DFT results

optB88-vdW run on delafossite CuGaO2 (11-20), 4.5 Å film (remark: doubtful: it includes the strain energy of another functional's geometry) finished: E_surf = 1.26 J m⁻²
EAM (force field) run on monoclinic NiCu5 (0 0 1) (No. 10), 12.5 Å film finished: E_surf = 1.46 J m⁻²
PET-MAD-S 1.6+D3(BJ) (machine-learned potential) run on rhombohedral ordered Ga0.5In0.5N (10-10) (No. 166), 3.6 Å film finished: E_surf = 2.08 J m⁻²
DFT-PBEsol run on monoclinic GaAlO3 (1 0 0), 11.7 Å film finished: E_surf = 0.77 J m⁻²
r2SCAN+D3(BJ) run on tetragonal Ga3PAs2 (1 0 0) (No. 119), 5.9 Å film (remark: doubtful: it includes the strain energy of another functional's geometry) finished: E_surf = 0.97 J m⁻²
DFT-PBEsol run on monoclinic Ge2ScSbTe5 (0 1 0) (No. 8), 5.9 Å film finished: E_surf = 0.17 J m⁻²
DFT (LDA) run on B1 LiCl (1 1 0), 9.0 Å film finished: E_surf = 0.48 J m⁻²
DFT-PBEsol run on wurtzite CdS (10-10) (No. 186), 14.3 Å film finished: E_surf = 0.40 J m⁻²